hybrid DFT (HSE06) run on Cs12Ag5CuGeTa5Te5S19 [P1] finished: calculated minimum direct energy gap = 1.21 eV, calculated band gap including spin-orbit coupling = 1.14 eV